We ran HSE06 on Si on C's site near the interface of nitrided SiO2 on 4H-SiC(11-20) (6.8 Å into the 4H-SiC from interface 2, at a site bonded to 4 Si) (remark: one site in one model; shallow levels aren't counted) and found that its favored charge state with the Fermi energy at the 4H-SiC VBM is 1 e and its equilibrium charge state at EF = EC in 4H-SiC is 0.00 e.